Task: estimate the r²SCAN result for silicon-site aluminum in Ge1 Si1 Ti1 in #22 (1 in 12).
Answer: DOS near EF (about ±0.4 eV) 0.368 states/eV per atom

Task: estimate the r²SCAN result for oxygen-site nitrogen (site 1 of 4) in Fe1 K1 La1 O6 Ta1 in #99 (16.7% N) (remark: not the ground state).
Answer: DOS near EF (about ±0.4 eV) 0.142 states/eV per atom, degree of spin polarisation around EF 23.88 %, M_tot per cell 3.851 Bohr magnetons and largest local magnetic moment (spin contribution) 3.057 Bohr magnetons

Task: estimate the LDA result for the neutral oxygen vacancy (next to 1 Hf, 1 Nb and 1 Ti) in Hf2 Nb1 O8 Ti1 in #12 (36-atom cell).
Answer: DOS near EF (about ±0.4 eV) 0.289 states/eV per atom

Task: estimate the r²SCAN result for Ge2 Si3 Sn3 in #1.
Answer: DOS near EF (about ±0.4 eV) 0.239 states/eV per atom and energy relative to the composition-weighted average of Sn3Ge5 and Sn3Si5 in their R3 forms 4.326 meV per atom

Task: estimate the r2SCAN+rVV10 result for Ge1 Ni2 Si1 in #11.
Answer: DOS near EF (about ±0.4 eV) 0.293 states/eV per atom

Task: estimate the r²SCAN result for the neutral nitrogen vacancy in C1 Hf1 N1 W1 in #156 (36-atom cell).
Answer: DOS near EF (about ±0.4 eV) 0.388 states/eV per atom

Task: estimate the PBE result for Cd substituting for Tl in TlIn in R-3m (6.25% Cd).
Answer: DOS near EF (about ±0.4 eV) 0.667 states/eV per atom

Q: What does r²SCAN give for a neutral H interstitial in TaNbN in P3m1 (27-atom cell)?
A: The DOS near EF (about ±0.4 eV) is 0.410 states/eV per atom.

Q: What does PBEsol give for yttrium-site lanthanum in C14 YOs2 in #194 (1 in 12)?
A: The DOS near EF (about ±0.4 eV) is 0.937 states/eV per atom.

Q: What does r²SCAN give for Nb substituting for Cu in Cu in Fm-3m (1 in 27)?
A: The DOS near EF (about ±0.4 eV) is 0.424 states/eV per atom.

Task: estimate the TPSS result for cobalt-site zinc in Co4 Nb1 Ta1 in #216 (1 in 16).
Answer: DOS near EF (about ±0.4 eV) 1.434 states/eV per atom, degree of spin polarisation around EF -1.05 %, M_tot per cell 0.441 Bohr magnetons and largest local magnetic moment (spin contribution) 0.052 Bohr magnetons

Q: What does r²SCAN give for neutral antisite iron on the platinum sublattice in Fe6 Ni1 Pt1 in #225 (32-atom cell)?
A: The DOS near EF (about ±0.4 eV) is 0.909 states/eV per atom, the degree of spin polarisation around EF is -71.59 %, the M_tot per cell is 75.71 Bohr magnetons and the largest local magnetic moment (spin contribution) is 2.957 Bohr magnetons.

Q: What does PBEsol give for titanium-site tungsten (site 2 of 2) in Ag1 Al5 Ti2 in #3 (12.5% W)?
A: The DOS near EF (about ±0.4 eV) is 0.656 states/eV per atom.

Q: What does SCAN give for Ta2W4CN5 in Cm?
A: The DOS near EF (about ±0.4 eV) is 0.389 states/eV per atom.

Q: What does r²SCAN give for Mo substituting for Ti in ZrTi2N3 in I4/mmm (1 in 10)?
A: The DOS near EF (about ±0.4 eV) is 0.380 states/eV per atom.

Q: What does PBEsol give for Fe1 Hf1 Sc3 Te2 Zr2 in #6 (remark: doubtful)?
A: The DOS near EF (about ±0.4 eV) is 0.943 states/eV per atom.